The (110) surface of SrHOI (space group Pnma) (9.2 Å film) was studied in mBEEF, where its conduction band minimum below the vacuum level equals 2.14 eV.
The (010) surface plane of Bi2SSe2 (space group Pnma, #62) (8.1 Å film) was studied in r2SCAN+D3(BJ)-ATM, where its conduction band minimum below the vacuum level equals 3.89 eV.